Relaxed structures from a DFT study of these cases:
- the etch step (*Ge)(*Si)(*SiH)GeH + H(g) → (*Si)(*SiH)GeH2 + *Ge• (H• breaking the Ge-Ge back bond) on Si0.5Ge0.5(100)-(2×1), with one H on each dimer atom
- the etch step H(g) → H (on the site's neighbour Ge), with the surface's Ge-Ge parted (the first reaction of H• near the Ge-Ge back bond of (*Ge)(*Si)(*SiH)GeH) on Si0.5Ge0.5(100)-(2×1), with one H on each dimer atom

They can include metastable forms, forms that only their symmetry keeps from distorting, and reference structures, such as a clean host or a free molecule. Many lattices were held, and may come from another functional. Learned potentials proposed many of the starting structures, and made any amorphous part.

A slab (28 Ge, 25 H and 28 Si atoms, net moment 1 μB), relaxed in r2SCAN+rVV10 with the first 32 atoms held:
81
Lattice="11.0667 0 0 0 11.0667 0 0 0 22.5" pbc="T T F"
H 3.598 0.842 6.015
H 9.121 0.841 6.005
H 4.704 1.916 6.021
H 10.257 1.954 6.036
H 0.807 3.582 6.037
H 6.372 3.599 6.016
H 1.93 4.685 6.029
H 7.483 4.721 6.046
H 9.133 6.326 6.044
H 3.584 6.371 6
H 4.724 7.489 6.036
H 10.237 7.505 6.044
H 0.831 9.102 6.049
H 6.342 9.119 6.042
H 1.928 10.234 6.016
H 7.467 10.225 6.018
Ge 2.767 0 6.959
Ge 8.3 0 6.959
Si 0 2.767 6.959
Ge 5.533 2.767 6.959
Ge 2.767 5.533 6.959
Si 8.3 5.533 6.959
Si 0 8.3 6.959
Si 5.533 8.3 6.959
Si 1.383 1.383 8.343
Ge 6.917 1.383 8.343
Si 4.15 4.15 8.343
Ge 9.683 4.15 8.343
Si 1.383 6.917 8.343
Si 6.917 6.917 8.343
Ge 4.15 9.683 8.343
Ge 9.683 9.683 8.343
Si 2.731 2.788 9.666
Si 0.051 5.521 9.703
Ge 5.535 5.541 9.723
Ge 2.757 8.281 9.746
Si 8.244 8.307 9.701
Si 5.547 11.045 9.728
Ge 0.001 0.048 9.764
Ge 8.337 2.739 9.79
Ge 4.115 1.374 11.013
Ge 9.674 6.918 11
Si 1.364 4.106 11.096
Si 6.945 4.177 11.057
Si 1.409 9.715 11.063
Si 9.719 1.395 11.236
Ge 4.161 6.919 11.232
Ge 6.879 9.661 11.209
Ge 5.553 2.784 12.36
Si 8.278 5.562 12.366
Ge 0.017 8.347 12.387
Si 2.754 11.05 12.406
Si 0.036 2.783 12.567
Ge 2.734 5.443 12.572
Ge 8.354 11.05 12.649
Si 5.492 8.302 12.71
Si 1.447 1.332 13.827
Ge 6.858 1.456 13.923
Ge 4.243 4.084 13.943
Ge 9.634 4.247 13.851
Si 6.995 6.848 13.869
Ge 1.29 6.909 13.857
Si 9.807 9.616 13.942
Si 4.031 9.786 13.94
Si 5.034 0.493 15.102
Ge 3.274 2.197 15.149
Si 6.075 5.084 15.128
Si 10.547 6.051 15.136
Ge 8.821 7.783 15.143
Si 0.411 10.749 15.143
Ge 7.787 3.331 15.172
Ge 2.386 9.461 15.719
H 2.146 8.065 16.305
H 10.954 0.257 16.419
H 5.403 0.106 16.494
H 5.718 5.486 16.52
H 10.904 5.641 16.525
H 2.848 2.542 16.594
H 8.198 2.978 16.619
H 8.398 8.15 16.583
H 2.986 10.28 16.891

A slab (28 Ge, 25 H and 28 Si atoms, net moment 1 μB), relaxed in r2SCAN+rVV10 with the first 32 atoms held:
81
Lattice="11.0667 0 0 0 11.0667 0 0 0 25" pbc="T T F"
H 3.598 0.842 6.015
H 9.121 0.841 6.005
H 4.704 1.916 6.021
H 10.257 1.954 6.036
H 0.807 3.582 6.037
H 6.372 3.599 6.016
H 1.93 4.685 6.029
H 7.483 4.721 6.046
H 9.133 6.326 6.044
H 3.584 6.371 6
H 4.724 7.489 6.036
H 10.237 7.505 6.044
H 0.831 9.102 6.049
H 6.342 9.119 6.042
H 1.928 10.234 6.016
H 7.467 10.225 6.018
Ge 2.767 0 6.959
Ge 8.3 0 6.959
Si 0 2.767 6.959
Ge 5.533 2.767 6.959
Ge 2.767 5.533 6.959
Si 8.3 5.533 6.959
Si 0 8.3 6.959
Si 5.533 8.3 6.959
Si 1.383 1.383 8.343
Ge 6.917 1.383 8.343
Si 4.15 4.15 8.343
Ge 9.683 4.15 8.343
Si 1.383 6.917 8.343
Si 6.917 6.917 8.343
Ge 4.15 9.683 8.343
Ge 9.683 9.683 8.343
Si 2.721 2.816 9.68
Si 0.055 5.509 9.701
Ge 5.524 5.536 9.734
Ge 2.756 8.279 9.741
Si 8.26 8.3 9.691
Si 5.552 11.043 9.715
Ge 11.064 0.042 9.768
Ge 8.338 2.739 9.79
Ge 4.119 1.382 10.981
Ge 9.675 6.888 10.996
Si 1.358 4.138 11.147
Si 6.939 4.163 11.061
Si 1.408 9.697 11.07
Si 9.719 1.396 11.241
Ge 4.146 6.928 11.242
Ge 6.908 9.662 11.176
Ge 5.56 2.751 12.356
Si 8.274 5.541 12.364
Ge 11.055 8.325 12.368
Si 2.772 11.061 12.361
Si 0.037 2.765 12.588
Ge 2.702 5.511 12.645
Ge 8.353 11.044 12.646
Si 5.536 8.307 12.655
Si 1.463 1.29 13.825
Si 4.077 9.779 13.84
Ge 6.838 1.422 13.948
Ge 4.24 4.063 13.908
Ge 9.631 4.242 13.857
Si 6.987 6.835 13.852
Si 9.8 9.591 13.931
Ge 1.641 6.633 14.601
Si 4.991 0.451 15.12
Ge 3.267 2.188 15.144
Si 6.055 5.071 15.109
Ge 8.795 7.782 15.134
Si 0.512 10.599 15.075
Ge 7.775 3.323 15.168
Si 10.475 6.023 15.223
Ge 2.284 8.927 15.189
H 2.456 5.864 15.694
H 5.335 0.031 16.51
H 5.692 5.481 16.497
H 0.17 11.017 16.466
H 2.835 2.546 16.583
H 8.19 2.992 16.62
H 10.559 5.548 16.637
H 8.356 8.156 16.567
H 2.759 8.83 16.655

A slab (28 Ge, 25 H and 28 Si atoms, net moment 1 μB), relaxed in r2SCAN+rVV10 with the first 32 atoms held:
81
Lattice="11.0667 0 0 0 11.0667 0 0 0 25" pbc="T T F"
H 3.598 0.842 6.015
H 9.121 0.841 6.006
H 4.704 1.916 6.021
H 10.257 1.954 6.036
H 0.807 3.582 6.037
H 6.372 3.599 6.017
H 1.93 4.685 6.029
H 7.483 4.721 6.046
H 9.133 6.326 6.044
H 3.584 6.371 6
H 4.724 7.488 6.036
H 10.237 7.505 6.044
H 0.831 9.102 6.049
H 6.342 9.119 6.042
H 1.928 10.234 6.017
H 7.467 10.225 6.018
Ge 2.767 0 6.959
Ge 8.3 0 6.959
Si 0 2.767 6.959
Ge 5.533 2.767 6.959
Ge 2.767 5.533 6.959
Si 8.3 5.533 6.959
Si 0 8.3 6.959
Si 5.533 8.3 6.959
Si 1.383 1.383 8.343
Ge 6.917 1.383 8.343
Si 4.15 4.15 8.343
Ge 9.683 4.15 8.343
Si 1.383 6.917 8.343
Si 6.917 6.917 8.343
Ge 4.15 9.683 8.343
Ge 9.683 9.683 8.343
Si 2.731 2.788 9.667
Si 0.052 5.52 9.703
Ge 5.535 5.541 9.724
Ge 2.756 8.281 9.748
Si 8.246 8.306 9.703
Si 5.546 11.045 9.727
Ge 0.001 0.047 9.763
Ge 8.335 2.742 9.791
Ge 4.113 1.374 11.013
Ge 9.675 6.914 11.003
Si 1.364 4.106 11.097
Si 6.943 4.178 11.061
Si 1.409 9.716 11.064
Si 9.718 1.397 11.234
Ge 4.163 6.92 11.232
Ge 6.878 9.661 11.206
Ge 5.553 2.782 12.362
Si 8.278 5.561 12.37
Ge 0.021 8.345 12.389
Si 2.753 11.052 12.407
Si 0.035 2.784 12.567
Ge 2.739 5.444 12.573
Ge 8.353 11.049 12.645
Si 5.493 8.303 12.71
Si 1.447 1.334 13.828
Ge 6.857 1.452 13.924
Ge 4.244 4.083 13.946
Ge 9.633 4.246 13.856
Si 6.995 6.848 13.872
Ge 1.294 6.908 13.862
Si 9.805 9.615 13.939
Si 4.03 9.787 13.938
Si 5.033 0.491 15.105
Si 6.075 5.083 15.131
Si 10.549 6.05 15.138
Ge 8.823 7.783 15.145
Si 0.406 10.751 15.141
Ge 3.273 2.198 15.154
Ge 7.786 3.328 15.176
Ge 2.381 9.462 15.711
H 2.143 8.07 16.306
H 10.952 0.255 16.42
H 5.4 0.099 16.496
H 5.716 5.488 16.522
H 10.903 5.641 16.528
H 2.847 2.542 16.599
H 8.196 2.973 16.624
H 8.402 8.15 16.586
H 2.979 10.285 16.881

A slab (28 Ge, 25 H and 28 Si atoms, net moment 1 μB), relaxed in r2SCAN+rVV10 with the first 32 atoms held:
81
Lattice="11.0667 0 0 0 11.0667 0 0 0 25" pbc="T T F"
H 3.598 0.842 6.015
H 9.121 0.841 6.005
H 4.704 1.916 6.021
H 10.257 1.954 6.036
H 0.807 3.582 6.037
H 6.372 3.599 6.016
H 1.93 4.685 6.029
H 7.483 4.721 6.046
H 9.133 6.326 6.044
H 3.584 6.371 6
H 4.724 7.489 6.036
H 10.237 7.505 6.044
H 0.831 9.102 6.049
H 6.342 9.119 6.042
H 1.928 10.234 6.016
H 7.467 10.225 6.018
Ge 2.767 0 6.959
Ge 8.3 0 6.959
Si 0 2.767 6.959
Ge 5.533 2.767 6.959
Ge 2.767 5.533 6.959
Si 8.3 5.533 6.959
Si 0 8.3 6.959
Si 5.533 8.3 6.959
Si 1.383 1.383 8.343
Ge 6.917 1.383 8.343
Si 4.15 4.15 8.343
Ge 9.683 4.15 8.343
Si 1.383 6.917 8.343
Si 6.917 6.917 8.343
Ge 4.15 9.683 8.343
Ge 9.683 9.683 8.343
Si 2.731 2.788 9.665
Si 0.052 5.521 9.703
Ge 5.531 5.545 9.723
Ge 2.756 8.281 9.748
Si 8.246 8.305 9.702
Si 5.546 11.045 9.727
Ge 0.002 0.047 9.764
Ge 8.335 2.743 9.791
Ge 4.112 1.373 11.011
Ge 9.679 6.918 11.002
Si 1.366 4.108 11.094
Si 6.944 4.182 11.057
Si 1.41 9.716 11.066
Si 9.719 1.397 11.234
Ge 4.16 6.921 11.235
Ge 6.879 9.66 11.206
Ge 5.555 2.781 12.353
Si 8.282 5.563 12.366
Ge 0.026 8.344 12.392
Si 2.755 11.052 12.409
Si 0.037 2.787 12.562
Ge 2.737 5.444 12.572
Ge 8.355 11.048 12.643
Si 5.491 8.305 12.712
Si 1.447 1.338 13.824
Ge 6.856 1.452 13.916
Ge 4.248 4.083 13.934
Ge 9.637 4.249 13.852
Ge 1.299 6.91 13.87
Si 6.997 6.851 13.867
Si 9.808 9.617 13.937
Si 4.027 9.787 13.946
Si 5.033 0.498 15.102
Ge 3.274 2.205 15.145
Si 6.078 5.082 15.122
Si 10.546 6.055 15.14
Ge 8.821 7.788 15.14
Si 0.402 10.762 15.14
Ge 7.787 3.326 15.165
Ge 2.373 9.47 15.724
H 2.13 8.085 16.333
H 10.933 0.28 16.406
H 5.406 0.123 16.496
H 5.718 5.482 16.513
H 10.889 5.645 16.532
H 2.848 2.559 16.588
H 8.188 2.969 16.614
H 8.393 8.162 16.577
H 2.975 10.298 16.889

A slab (28 Ge, 25 H and 28 Si atoms, net moment 1 μB), relaxed in r2SCAN+rVV10 with the first 32 atoms held:
81
Lattice="11.0667 0 0 0 11.0667 0 0 0 25" pbc="T T F"
H 3.598 0.842 6.015
H 9.121 0.841 6.005
H 4.704 1.916 6.021
H 10.257 1.954 6.036
H 0.807 3.582 6.037
H 6.372 3.599 6.016
H 1.93 4.685 6.029
H 7.483 4.721 6.046
H 9.133 6.326 6.044
H 3.584 6.371 6
H 4.724 7.489 6.036
H 10.237 7.505 6.044
H 0.831 9.102 6.049
H 6.342 9.119 6.042
H 1.928 10.234 6.016
H 7.467 10.225 6.018
Ge 2.767 0 6.959
Ge 8.3 0 6.959
Si 0 2.767 6.959
Ge 5.533 2.767 6.959
Ge 2.767 5.533 6.959
Si 8.3 5.533 6.959
Si 0 8.3 6.959
Si 5.533 8.3 6.959
Si 1.383 1.383 8.343
Ge 6.917 1.383 8.343
Si 4.15 4.15 8.343
Ge 9.683 4.15 8.343
Si 1.383 6.917 8.343
Si 6.917 6.917 8.343
Ge 4.15 9.683 8.343
Ge 9.683 9.683 8.343
Si 2.732 2.789 9.667
Si 0.052 5.519 9.702
Ge 5.536 5.541 9.722
Ge 2.756 8.28 9.747
Si 8.246 8.307 9.702
Si 5.545 11.046 9.727
Ge 0 0.048 9.761
Ge 8.334 2.743 9.791
Ge 4.113 1.373 11.013
Ge 9.673 6.913 11
Si 1.363 4.105 11.098
Si 6.942 4.177 11.06
Si 1.407 9.716 11.06
Si 9.718 1.396 11.233
Ge 4.164 6.919 11.23
Ge 6.878 9.662 11.205
Ge 5.551 2.782 12.361
Si 8.277 5.561 12.368
Ge 0.017 8.348 12.384
Si 2.751 11.05 12.404
Si 0.035 2.781 12.567
Ge 2.741 5.443 12.571
Ge 8.351 11.051 12.644
Si 5.495 8.302 12.708
Si 1.446 1.33 13.828
Ge 6.854 1.452 13.923
Ge 4.243 4.081 13.946
Ge 9.633 4.245 13.852
Si 6.994 6.847 13.871
Ge 1.287 6.905 13.853
Si 9.802 9.614 13.936
Si 4.029 9.783 13.934
Si 5.031 0.487 15.102
Si 6.074 5.083 15.13
Si 10.546 6.048 15.135
Ge 8.822 7.782 15.143
Si 0.408 10.741 15.138
Ge 3.273 2.194 15.152
Ge 7.785 3.328 15.174
Ge 2.382 9.448 15.705
H 2.143 8.049 16.283
H 10.957 0.238 16.421
H 5.396 0.094 16.493
H 5.716 5.487 16.521
H 10.906 5.637 16.523
H 2.848 2.537 16.597
H 8.196 2.974 16.621
H 8.406 8.151 16.585
H 2.983 10.264 16.878
